Calculations on FLaO<sub>4</sub>Te (C2/m) with DFT-r2SCAN yield a formation energy of -2.28 eV/atom.

Calculations on a neutral hafnium antisite on the iron site in FeHf<sub>2</sub>V<sub>3</sub> (R-3m) (24-atom simulation cell) with r²SCAN-L yield a DOS near E<sub>F</sub> (about ±0.4 eV) of 1.159 states/eV per atom.

With DFT-PBEsol, we obtain for Al substituting for Sn (6-fold site) in Sn4SbP2 (R-3m) (1 in 16) an energy of substitution of -0.04 eV.

With r²SCAN+rVV10, we obtain for CrPd<sub>12</sub>Sn<sub>3</sub> (P4/mmm) a DOS near E<sub>F</sub> (about ±0.4 eV) of 0.635 states/eV per atom, a spin polarisation near the Fermi level of 30.37 % and a largest single-site spin moment (m<sub>max</sub>) of 3.490 μB.

Calculations on Mo<sub>4</sub>Rh<sub>5</sub>Zn (P4/mmm) with DFT-PBEsol yield a cell volume per atom of 14.1 Å^3/atom.

With vdW-DF2, we obtain for a (010)-oriented Ag<sub>2</sub>GeHgSeTe<sub>3</sub> surface (Cm) (film thickness 4.4 Å) an E<sub>vac</sub> − E<sub>VBM</sub> of 5.74 eV.

With HSE06+D3, we obtain for a 2D form of Re2 S1 Te3 (#2) (1 layer) an E<sub>vac</sub> − E<sub>VBM</sub> of 5.28 eV.

With HISS, we obtain for a (110)-oriented HgS<sub>3</sub>Zn<sub>2</sub> surface (P2<sub>1</sub>) (film thickness 11.4 Å) a computed E<sub>gap</sub> of 3.04 eV.